DFT results

PBEsol (partly with r²SCAN force constants) + T-matrix and Boltzmann transport run on zinc-blende BP (F-43m), Sn on P's site, charge -1, no free-carrier scattering, 1e20 defects/cm³ (remark: the same calculation in r2SCAN missed its lab check on dopants that give free carriers) finished: phonon thermal conductivity k_ph at 300 K for a Casimir length of 20 nm = 26.6 W/m-K, phonon thermal conductivity k_ph at 300 K for a Casimir length of 100 nm = 58.0 W/m-K, phonon thermal conductivity k_ph at 300 K for a Casimir length of 1000 nm = 91.6 W/m-K
LAK + Boltzmann transport with a constant relaxation time run on Ca2Au2Pb (P4/mbm), r2SCAN structure (remark: the same calculation in r2SCAN missed its lab check on Hall coefficients for a constant mean free path; the mean Hall coefficient's sign depends on the scattering that is assumed) finished: ordinary low-field Hall coefficient R_H for B ∥ a at 295 K (negative for electrons) = -0.048 ×10⁻¹⁰ m³/C, R_H (ordinary, B → 0, B ∥ c, T = 295 K, negative if electron-like) = 4.43 ×10⁻¹⁰ m³/C, 295 K ordinary Hall coeff. (low field, avg. over directions, − for electrons, + for holes) = 1.45 ×10⁻¹⁰ m³/C
ωB97M-V/SMD//B3LYP-D4 run on Al–N bond cleavage by aqueous HF in [Al(OH)3–NH2]⁻ (a cluster model of AlN in alkaline solution), 3 extra explicit H2O, [etchant] = 1 M, incoming ligand coordinates to the metal first (remark: this method missed its lab check; the metal has fewer neighbors than in many solids, so may react far more easily than its film; the metal may hold too few waters; ωB97M-V's barriers on metals are below measured ones) finished: gas-phase electronic energy term in the Gibbs free energy barrier ΔG‡ at 25 °C = 46.9 kJ mol⁻¹, implicit solvation contribution to the free energy barrier at 25 °C = -24.3 kJ mol⁻¹, vibrational zero-point term in the activation Gibbs energy at T = 25 °C = -7.8 kJ mol⁻¹, thermal enthalpy contribution to the Gibbs free energy of activation at 25 °C = 2.0 kJ mol⁻¹, entropic component of the activation free energy (−TΔS, 25 °C) = -5.2 kJ mol⁻¹
transition-state theory on r²SCAN-D4//PBE0-D3(BJ) run on gas-phase reaction HfCp(NMe2)3 + HF → HfCpF(NMe2)2 + HNMe2 (remark: not checked against measurements; the reactants first form a complex; the barrier from the reactants' complex may be much higher; at the collision or kT/h limit) finished: log10(k_obs/s⁻¹) under pseudo-first-order conditions, 100 Pa co-reactant, 200 °C = 6.9
r²SCAN ΔSCF on r²SCAN+rVV10 geometries run on (101) surface of α-cristobalite SiO2 with a single-silanol density of 4.9 nm⁻², Br atom (in Br2H2HfN; bonded to Hf; one of 2 alike) of the adsorbed product of the step O-HfBr3* + NH3 → O-HfBr2(NH2)* + HBr (earlier: HfBr4 binds at O-H and loses Br as HBr), areal coverage of 0.61 per square nanometer (remark: its lab check passed, but had no case like this; the product may have lower forms) finished: Br 3d5/2 core ionization energy (relative to the vacuum level of the surface with no adsorbate, calibrated using one experimental peak) = 74.98 eV
transition-state theory with Eckart tunneling on CCSD(T)//ωB97X-D3(BJ) run on silyl-transfer reaction YCl3 + Si2H6 → Y(SiH3)Cl2 + SiH3Cl in the gas phase (remark: not checked against measurements; its basis overbinds saddles with such heavy atoms, so the barrier is probably too low) finished: log10 k at 100 °C (high-pressure limit, k in cm³ molecule⁻¹ s⁻¹) = -28.9, log10 k at 200 °C (high-pressure limit, k in cm³ molecule⁻¹ s⁻¹) = -25.7, log10 k at 300 °C (high-pressure limit, k in cm³ molecule⁻¹ s⁻¹) = -23.7, log10 k at 400 °C (high-pressure limit, k in cm³ molecule⁻¹ s⁻¹) = -22.2
HSE06 on r²SCAN geometries run on a-InGaZnO (In:Ga:Zn = 5:1:3), O atom (bonded to 2 In and 2 Zn; 2.99 Å from the defect) at interstitial H (charge -1; as H on metal; nearest metals In at 1.8 Å, Ga at 2.0 Å, Ga at 2.6 Å, Zn at 2.8 Å and In at 3.4 Å) (remark: such values missed their lab check; a learned potential made the glass; usually not the lowest form at this charge) finished: C_Q(¹⁷O) = -2.69 MHz
HSE06 ΔSCF on r²SCAN geometries run on m-hafnium oxide, iridium interstitial, charge +1, atom: Hf with 7 O at 2.08 to 2.24 Å and 1 Ir at 2.54 Å, 2.5 Å from the defect (remark: such values missed their lab check, which had only other elements; the frozen core may make Hf's shifts 10 to 20% too large) finished: Hf 4f binding energy shift with respect to the pristine bulk = -0.04 eV
CCSD(T)//ωB97X-D3(BJ) run on the gas-phase dissociation TiCl2I → TiClI + Cl (remark: not checked against measurements) finished: bond dissociation energy at 0 K = 4.50 eV
optB88-vdW//rev-vdW-DF2 run on α-Zr5Si4 finished: formation enthalpy = -0.85 eV atom⁻¹; vs lab value: formation enthalpy = -195.3 kcal/mol, or -0.941 eV/atom (298 K)
rev-vdW-DF2 run on adsorbed CH2CHC on Ir(211) finished: smallest bond length between C of the adsorbate and Ir of the surface = 2.03 Å, longest intra-adsorbate C-C bond length = 1.49 Å, r(C–H) within the adsorbate = 1.10 Å
r²SCAN+rVV10 run on CO adsorbed on Si0.5Ge0.5(100)-(2×1), with one H on each dimer atom, coverage 0.82 per nm², intact (remark: one random arrangement of the alloy; at best metastable, as a reacted form is lower in r2SCAN+rVV10) finished: smallest interatomic distance between non-bonded adsorbate C and surface Ge atoms = 3.55 Å, maximum change in C–O bond length upon adsorption = 0.001 Å
r²SCAN on r²SCAN+rVV10 geometries run on gaseous (allyl)(cyclopentadienyl)palladium (PdCp(allyl)), C atom (bonded to H, 2 C and Pd; C-C 1.40 to 1.44 Å, C-Pd 2.41 Å; one of 5 alike), gas phase, single molecule finished: ground-state Bader charge of C = -0.11 e, Bader charge of C with the core hole (hole charge included) = -1.23 e, CLS_max − CLS_min for C 1s over like atoms (initial state) = 0.28 eV
r²SCAN+rVV10 run on monoclinic (P21/c) ZrO2 with Sc on 6.25% of the cation sites, compensating vacancies on 1.56% of the O sites and uncompensated vacancies on 3.12% of the O sites, stress-free, one quasi-random Zr30Sc2O61 cell (remark: not checked against measurements) finished: shortest cell edge in the pseudocubic setting = 5.137 Å, middle pseudocubic lattice parameter = 5.203 Å, long-axis lattice parameter of the pseudocubic cell = 5.297 Å
HSE run on N-decorated O vacancy near the interface of amorphous HfO2 on amorphous InGa3Zn2O8, z = 0.2 Å into amorphous HfO2, with z = 0 at interface 1 (remark: one site in one model; a metastable level; the glass itself may hold the carrier; includes a wider rearrangement of the stack; this method missed its lab check) finished: thermodynamic transition level ε(0/-1) relative to the valence band maximum of amorphous InGa3Zn2O8 = 2.17 eV
HSE06 on r²SCAN geometries run on InGaZnO4 in the amorphous phase, In atom (bonded to 6 O; 2.65 Å from the defect) at an O vacancy holding two H (charge +2; as one H on metal and a hydroxyl; the missing O was bonded to 3 In and 1 Zn; nearest metals In at 1.8 Å, Zn at 2.0 Å, In at 2.4 Å, In at 2.6 Å and Ga at 3.5 Å) (remark: such values missed their lab check, which had only other elements; a learned potential made the glass; includes a lasting rearrangement of the glass) finished: C_Q(¹¹⁵In) = -422 MHz